First-principles data

B2 Ba1 Hf1 O6 (space group No. 167)
functional: PBE0
net magnetic moment μ: 0.00 μB per atom

K4CdP2 (space group R-3m)
functional: r2SCAN
net magnetic moment μ: 0.00 μB per atom

Sc3ZrB8 (space group P6/mmm)
functional: r2SCAN
net magnetic moment μ: 0.00 μB per atom

MgZn3Se4 (space group I-42m)
functional: HSEsol
net magnetic moment μ: 0.00 μB per atom

Li1 Sb2 Sr1 (space group No. 62)
functional: r²SCAN+rVV10
net magnetic moment μ: 0.00 μB per atom

Ag4 Ba1 Ge2 (space group No. 166)
functional: r2SCAN
net magnetic moment μ: 0.00 μB per atom

Al2 Mg1 N4 Si1 (space group No. 31)
functional: rev-vdW-DF2
net magnetic moment μ: 0.00 μB per atom

Rb3GaO3 (space group C2/m)
functional: r²SCANh
net magnetic moment μ: 0.00 μB per atom

C4 Hf1 Zr3 (space group No. 166)
functional: r2SCAN
net magnetic moment μ: 0.00 μB per atom

Gd2 Mo4 O15 (space group No. 2)
functional: r2SCAN
remark: the magnetic order is undecided
net magnetic moment μ: 0.00 μB per atom

In4Sb2Se9 (space group P-3c1)
functional: HSE06
net magnetic moment μ: 0.00 μB per atom

Cu2 Mg1 S4 Si1 (space group No. 31)
functional: r2SCAN
net magnetic moment μ: 0.00 μB per atom